With VASP (PBEsol, Makov-Payne), we obtain for threefold vacancy beside Sn in HfO2 at Δμ(O) = −1 eV a thermal trap depth of the first electron of 1.80 eV, an optical depth of the first trapped electron of 3.15 eV, a correlation energy U of the defect center of -0.512 eV and an E<sub>bind</sub> of 0.393 eV.